First-principles data

α-quartz SiO2 [P3221], P on Si's site next to P on Si's site, net spin 0 μB at charge +2 and 1 μB at charge +1 by r2SCAN (remark: one charge is never the lowest (negative U); the pair isn't bound at some charges; one vibration describes it poorly; from an extrapolated curve; such values missed their lab check) -> Huang–Rhys factor for lattice relaxation after the charge-state change +2 → +1, evaluated in charge state +1 110
4H-carborundum [P63mc], Si–H defect pair (Si_C–H_i), at a hexagonal (h) C lattice site, total spin moment 0 μB in the +1 charge state and 1 μB in the 0 charge state, a metastable rather than ground state in the +1 charge state by DD-r²SCAN (remark: one charge is never the lowest (negative U); one vibration describes it poorly; from an extrapolated curve; such values missed their lab check) -> Huang–Rhys factor for lattice relaxation after the charge-state change +1 → 0, evaluated in charge state 0 16